Calculated properties

Q: What does DFT (PBEsol) give for Cd2Sn3O8 [C2/m]?
A: The mean bond length between the Cd site and its 5 nearest neighbours is 2.294 Å.